DFT (PBEsol) run on Sr3Ru2SnO9 in Cmmm, -0.75% biaxial strain in the (001) plane finished: net magnetization = 0.27 Bohr magnetons per atom
DFT (PBEsol) run on CrNbHfN3 in P3m1 (remark: not the ground state) finished: net magnetization = 0.00 Bohr magnetons per atom
rev-vdW-DF2 run on Mn3GeO4 in Cm, +1% uniaxial strain along [010] finished: net magnetization = 1.67 Bohr magnetons per atom
HSE03 run on NiMn2SnO6 in R3, +3% biaxial strain in the (0001) plane, other dimensions held finished: net magnetization = 0.60 Bohr magnetons per atom